DFT results

BaSr2Y (P4/mmm); r²SCAN; (ρλ)_ab 26.65 10⁻¹⁶ Ω m²; ρλ figure of merit for c-axis transport 56.63 10⁻¹⁶ Ω m²
BaCaCuAl (R3m), cell parameters taken from BaCaCuGa; GGA-PBEsol; (ρλ)_ab 21.06 10⁻¹⁶ Ω m²; ρλ figure of merit for c-axis transport 26.89 10⁻¹⁶ Ω m²
ScSbS (P4/nmm); GGA-PBEsol; (ρλ)_ab 9.684 10⁻¹⁶ Ω m²; ρλ figure of merit for c-axis transport 185.4 10⁻¹⁶ Ω m²; ν_VRH 0.221; speed of sound (longitudinal, polycrystalline) 5.018 km/s; polycrystalline transverse sound velocity 3.004 km/s; θ_D^el 354.8 K
TaAgAl (I4mm); r²SCAN; (ρλ)_ab 14.51 10⁻¹⁶ Ω m²; ρλ figure of merit for c-axis transport 15.81 10⁻¹⁶ Ω m²
Hf2Ru (I4/mmm), cell parameters taken from Ti2Ru; GGA-PBEsol; (ρλ)_ab 6.096 10⁻¹⁶ Ω m²; ρλ figure of merit for c-axis transport 13.96 10⁻¹⁶ Ω m²
Zr2Mg (I4/mmm); GGA-PBEsol; (ρλ)_ab 12.76 10⁻¹⁶ Ω m²; ρλ figure of merit for c-axis transport 21.77 10⁻¹⁶ Ω m²
Ti2VNi (P4/mmm); r²SCAN; (ρλ)_ab 5.907 10⁻¹⁶ Ω m²; ρλ figure of merit for c-axis transport 12.04 10⁻¹⁶ Ω m²
Si2CGe (P3m1), +2.4% biaxial strain in the (0001) plane, other dimensions held; r²SCAN; (ρλ)_ab 44.35 10⁻¹⁶ Ω m²; E_strain 13.00 meV per atom; avg. in-plane stress (+ = tension) 5.629 GPa
TaNbMoRh (P4mm); r²SCAN; (ρλ)_ab 9.098 10⁻¹⁶ Ω m²; ρλ figure of merit for c-axis transport 10.43 10⁻¹⁶ Ω m²
Ni2SnSb (P-6m2); GGA-PBEsol; (ρλ)_ab 7.821 10⁻¹⁶ Ω m²; ρλ figure of merit for c-axis transport 15.93 10⁻¹⁶ Ω m²
Ta2CSn (R-3m); r²SCAN; (ρλ)_ab 9.969 10⁻¹⁶ Ω m²; ρλ figure of merit for c-axis transport 8.151 10⁻¹⁶ Ω m²
CaAuZn2Ge (I4mm); GGA-PBEsol; (ρλ)_ab 15.80 10⁻¹⁶ Ω m²; ρλ figure of merit for c-axis transport 10.33 10⁻¹⁶ Ω m²; ν_VRH 0.334; speed of sound (longitudinal, polycrystalline) 3.916 km/s; polycrystalline transverse sound velocity 1.954 km/s; θ_D^el 245.1 K
LaPd2Ag3 (P6/mmm); GGA-PBEsol; (ρλ)_ab 30.00 10⁻¹⁶ Ω m²; ρλ figure of merit for c-axis transport 18.69 10⁻¹⁶ Ω m²; ν_VRH 0.328; speed of sound (longitudinal, polycrystalline) 4.238 km/s; polycrystalline transverse sound velocity 2.143 km/s; θ_D^el 267.1 K
Sr3CaZn2 (P4/mmm); GGA-PBEsol; (ρλ)_ab 21.00 10⁻¹⁶ Ω m²; ρλ figure of merit for c-axis transport 38.26 10⁻¹⁶ Ω m²; ν_VRH 0.210; speed of sound (longitudinal, polycrystalline) 3.461 km/s; polycrystalline transverse sound velocity 2.095 km/s; θ_D^el 213.4 K
LaCo2BGe (I4mm); GGA-PBEsol; (ρλ)_ab 25.66 10⁻¹⁶ Ω m²; ρλ figure of merit for c-axis transport 8.533 10⁻¹⁶ Ω m²; ν_VRH 0.257; speed of sound (longitudinal, polycrystalline) 5.338 km/s; polycrystalline transverse sound velocity 3.051 km/s; θ_D^el 411.3 K
WCu (P63/mmc), cell parameters taken from NbCu; GGA-PBEsol; (ρλ)_ab 8.854 10⁻¹⁶ Ω m²; ρλ figure of merit for c-axis transport 5.722 10⁻¹⁶ Ω m²
Lu2Ga (I4/mmm); r²SCAN; (ρλ)_ab 14.28 10⁻¹⁶ Ω m²; ρλ figure of merit for c-axis transport 33.29 10⁻¹⁶ Ω m²
Sc3CuNi2 (P4/mmm); GGA-PBEsol; (ρλ)_ab 7.530 10⁻¹⁶ Ω m²; ρλ figure of merit for c-axis transport 10.62 10⁻¹⁶ Ω m²; ν_VRH 0.311; speed of sound (longitudinal, polycrystalline) 5.614 km/s; polycrystalline transverse sound velocity 2.939 km/s; θ_D^el 391.3 K
Ti2TaZn (P4/mmm); GGA-PBEsol; (ρλ)_ab 6.026 10⁻¹⁶ Ω m²; ρλ figure of merit for c-axis transport 12.96 10⁻¹⁶ Ω m²
RhCu (R-3m), cell parameters taken from PtCu; GGA-PBEsol; (ρλ)_ab 4.930 10⁻¹⁶ Ω m²; ρλ figure of merit for c-axis transport 5.480 10⁻¹⁶ Ω m²
Ca2AuZn3 (R-3m); GGA-PBEsol; (ρλ)_ab 10.39 10⁻¹⁶ Ω m²; ρλ figure of merit for c-axis transport 12.42 10⁻¹⁶ Ω m²; ν_VRH 0.292; speed of sound (longitudinal, polycrystalline) 3.982 km/s; polycrystalline transverse sound velocity 2.158 km/s; θ_D^el 267.5 K
Hf2ZrN2 (R-3m); GGA-PBEsol; (ρλ)_ab 25.78 10⁻¹⁶ Ω m²; ρλ figure of merit for c-axis transport 15.66 10⁻¹⁶ Ω m²; ν_VRH 0.244; speed of sound (longitudinal, polycrystalline) 5.847 km/s; polycrystalline transverse sound velocity 3.402 km/s; θ_D^el 468.5 K
InAlZn2 (P4/mmm), on the lattice of InAlSn2; GGA-PBEsol; (ρλ)_ab 6.994 10⁻¹⁶ Ω m²; ρλ figure of merit for c-axis transport 9.320 10⁻¹⁶ Ω m²
IrRh2Pt (I-4m2); r²SCAN; (ρλ)_ab 4.155 10⁻¹⁶ Ω m²
TaIrAl (I4mm); SOGGA; (ρλ)_ab 11.83 10⁻¹⁶ Ω m²; ρλ figure of merit for c-axis transport 10.06 10⁻¹⁶ Ω m²
TiZnGa2 (P4/mmm); r²SCAN; (ρλ)_ab 14.61 10⁻¹⁶ Ω m²; ρλ figure of merit for c-axis transport 14.17 10⁻¹⁶ Ω m²
Ca3Ag (P-6m2), cell parameters taken from Ca3Mg; r²SCAN; (ρλ)_ab 19.75 10⁻¹⁶ Ω m²; ρλ figure of merit for c-axis transport 14.53 10⁻¹⁶ Ω m²
Hf2PdIn (P4/mmm), cell parameters taken from Hf2CuIn; r²SCAN; (ρλ)_ab 10.85 10⁻¹⁶ Ω m²; ρλ figure of merit for c-axis transport 12.74 10⁻¹⁶ Ω m²
ZrIr2In (P4/mmm); GGA-PBEsol; (ρλ)_ab 38.32 10⁻¹⁶ Ω m²; ρλ figure of merit for c-axis transport 6.732 10⁻¹⁶ Ω m²; ν_VRH 0.331; speed of sound (longitudinal, polycrystalline) 4.697 km/s; polycrystalline transverse sound velocity 2.363 km/s; θ_D^el 307.8 K
ScAuAg (I4mm); r²SCAN; (ρλ)_ab 16.00 10⁻¹⁶ Ω m²; ρλ figure of merit for c-axis transport 17.91 10⁻¹⁶ Ω m²
TiPtSi (P63mc); GGA-PBEsol; (ρλ)_ab 29.87 10⁻¹⁶ Ω m²; ρλ figure of merit for c-axis transport 29.21 10⁻¹⁶ Ω m²; ν_VRH 0.313; speed of sound (longitudinal, polycrystalline) 5.268 km/s; polycrystalline transverse sound velocity 2.749 km/s; θ_D^el 371.1 K
NiIr5 (P-6m2); GGA-PBEsol; (ρλ)_ab 5.116 10⁻¹⁶ Ω m²; ρλ figure of merit for c-axis transport 7.165 10⁻¹⁶ Ω m²; ν_VRH 0.316; speed of sound (longitudinal, polycrystalline) 5.160 km/s; polycrystalline transverse sound velocity 2.674 km/s; θ_D^el 373.4 K